Q: What does r²SCAN+rVV10 give for Zn2GeTe4(10-10) surface (P-3m1, No. 164) (remark: perhaps lowered by a distortion)?
A: The surface energy σ is 0.20 J m⁻².

Task: estimate the DFT (r2SCAN) result for Th2MoN3(112) surface (Immm, No. 71).
Answer: surface energy σ 1.61 J m⁻²

Q: What does DFT (r2SCAN) give for NdVO3(100) surface (Pnma, No. 62)?
A: The surface energy σ is 1.53 J m⁻².

Task: estimate the DFT (r2SCAN) result for Na2CaMo6Se8(010) surface (P1, No. 1) (remark: may be polar).
Answer: surface energy σ 0.40 J m⁻²

Task: estimate the r²SCAN+rVV10 result for Li2MgSiTe4(100) surface (I-42m, No. 121).
Answer: surface energy σ 0.49 J m⁻²

Q: What does DFT (r2SCAN) give for Ga2TiO5(011) surface (Cmcm, No. 63) (remark: may be polar)?
A: The surface energy σ is 1.44 J m⁻².

Q: What does DFT (PBEsol) give for the (100) surface of Y3Ni2RhSb3 (Imm2) (no spin)?
A: The surface energy σ is 1.33 J m⁻².

Task: estimate the r²SCAN+rVV10 result for the (310) surface of PbSeO4 (lead selenate) (I4_1/amd, No. 141).
Answer: surface energy σ 0.42 J m⁻²